[DFT-PBE] O6PbRu2Sr (#121), +0.8% biaxial strain parallel to (100): net magnetic moment μ = 0.36 μB/atom
[DFT-PBE] Cu2Mg3O5 (#71): near-Fermi-level density of states (DOS, window half-width ≈ 0.2 eV) = 0.531 states/eV per atom, spin polarization near EF = -87.27 %, maximum site-projected spin moment = 0.614 μ_B